formula, space group, method, computed band gap [eV]
Ca2Hg3Si, "R-3m, #166", DFT-LDA, 0.00